The (0001) surface of RbTmW2O8 (P-3m1) was studied in RPBE (remark: relaxed again to a c axis 8% longer than its try's), where its DFT-RPBE adsorption energy E_ads of H equals 1.47 eV.